Computed values

the gas-phase ion-pair formation e⁻ + BEt → B⁻ + C2H5⁺ + e⁻ was studied in B2GP-PLYP-D3(BJ)//ωB97X-D3(BJ) (remark: not checked against measurements), where its 0 K thermochemical threshold energy equals 11.50 eV.
the gas-phase dissociative electron attachment e⁻ + CH2FBr → CHFBr⁻ + H was studied in ωB97M-V//ωB97X-D3(BJ) (remark: not checked against measurements), where its 0 K thermochemical threshold energy equals 2.83 eV.
Within r²SCAN-D4//ωB97X-D3(BJ), the gas-phase dissociative electron attachment e⁻ + AsH2(vinyl) → AsH2 + C2H3⁻ (remark: not checked against measurements) is found to have a 0 K thermochemical threshold energy of 2.35 eV.
Within r²SCAN-D4//ωB97X-D3(BJ), the gas-phase ion-pair formation e⁻ + GeCl3(OMe) → GeCl3⁻ + OCH3⁺ (rearranged) + e⁻ (remark: not checked against measurements) is found to have a 0 K thermochemical threshold energy of 7.07 eV.